First-principles data

| Crystal | System | Method | Remark | Minimum bond distance r_min(O–Zr) [angstrom] | Largest bonded O–Zr distance [angstrom] | O–Mo bond length to the adsorbate [angstrom] |
|---|---|---|---|---|---|---|
| ZrO2(001) (monoclinic, hydroxylated, bridging OH at 7.5 nm⁻²) | surface O atom (bonded to 2 Zr, and to Mo of the adsorbate; 0.9 Å below the adsorbate-free surface's top heavy atom) beside the adsorbed product of the step O-H* + MoO2Cl2 → O-MoO2Cl* + HCl, adsorbed at a surface density of 0.93 × 10¹⁴ per cm² | r2SCAN+rVV10 | the product may have lower forms | 2.05 | 2.16 | 2.13 |